First-principles data

crystal; symmetry; method; result
Ti3MnO8; Cm, monoclinic; r²SCAN; average distance from Ti to its 5 nearest neighbors 1.926 angstrom
HfTiV2O8; Pm; r²SCAN; "average distance from Ti to its 5 nearest neighbors 1.899 angstrom; average distance from Hf to its 5 nearest neighbors 2.001 angstrom"
ZrTi3MoC4; Cm, monoclinic; r²SCAN; "average distance from Ti to its 5 nearest neighbors 2.187 angstrom; average distance from Zr to its 5 nearest neighbors 2.245 angstrom"
Zr2Ti2MoC4; Cm, monoclinic; r²SCAN; "average distance from Ti to its 5 nearest neighbors 2.225 angstrom; average distance from Zr to its 5 nearest neighbors 2.270 angstrom"